1. TaPd₂Cu (110) surface in P4/mmm, 10.0 Å thick layer: DFT (PBEsol) work function Φ 4.59 eV
2. MnPt2Ni9, (0001) film, about 12 Å thick ({111} on the underlying cubic axes), with Co for the outermost Ni: r2SCAN meta-GGA work function Φ 5.12 eV
3. MgAgF4 in P21/c, (001) surface, 10.8 Å film: r²SCAN+SOC work function Φ 7.14 eV
4. RuCo4Al5 in P4/mmm, (110) surface, 8.1 Å film: DFT (PBEsol) work function Φ 4.92 eV
5. Zr6CN2 in P-31m, (10-10) surface, 9.8 Å film: HSE06 hybrid DFT work function Φ 3.06 eV
6. TaWAu (100) surface in P4/nmm, 4.9 Å thick layer: DFT (PBEsol) work function Φ 4.15 eV
7. MgZrIrIn (110) surface in F4̄3m, 9.3 Å thick layer: HSE06 hybrid DFT (remark: doubtful: the run may have ended in a false, metastable or unconverged electronic or spin state) work function Φ 3.93 eV
8. CoNi2Cu in R-3m, (11-20) surface, 6.2 Å film: DFT (PBEsol) work function Φ 4.59 eV
9. VZnGa₂ (100) surface in I4̄m2, 9.1 Å thick layer: DFT-LDA work function Φ 4.30 eV
10. HfPdNiAl (112̄0) surface in P6₃mc, 10.4 Å thick layer: HSE06 hybrid DFT work function Φ 4.35 eV
11. SrNi₂Ge₂ (101) surface in I4/mmm, 3.8 Å thick layer: DFT (PBEsol) (remark: doubtful) work function Φ 4.46 eV
12. TiTa2Ge3Si3 in C2, (001) surface, 6.7 Å film: DFT (PBEsol) work function Φ 4.34 eV
13. CoIn₆Bi₂ (101̄0) surface in P6̄2m, 13.8 Å thick layer: DFT-LDA work function Φ 4.47 eV
14. InAlBSb3 in Imm2, (010) surface, 6.2 Å film: r²SCAN+D3(BJ) (remark: doubtful) work function Φ 4.75 eV
15. IrPdSi2 in P21/m, (010) surface, 5.3 Å film: DFT (PBEsol) work function Φ 4.92 eV
16. Sr₆MgAg (100) surface in I4/mmm, 11.4 Å thick layer: r2SCAN meta-GGA work function Φ 2.64 eV
17. HfCuZn (112̄0) surface in P6̄m2, 8.6 Å thick layer: TASK work function Φ 4.24 eV
18. SbSe₂, neutral selenium vacancy (VSe) in a sheet, cell size N_atoms = 48: DFT (PBEsol) work function Φ 5.26 eV
19. L21 GdPd₂In (110) surface, 4.8 Å thick layer: HISS work function Φ 3.05 eV
20. MnAl₅ (101̄0) surface in P6̄2m, 16.2 Å thick layer: DFT-LDA work function Φ 3.94 eV
21. NbPd₃Zn₂ (110) surface in P4/mmm, 6.0 Å thick layer: r²SCAN+rVV10 work function Φ 4.54 eV
22. SrAuAg (110) surface in Pnma, 6.0 Å thick layer: optB88-vdW (remark: doubtful) work function Φ 3.16 eV
23. Ba2Sr7, (10-11) film, about 10 Å thick ({811} on the underlying cubic axes), with Y for the outermost Sr: r2SCAN meta-GGA work function Φ 2.60 eV
24. Hf₂ZrTaSe₈ in Pm, ultrathin sheet, N = 2 layers: vdW-DF2 work function Φ 5.31 eV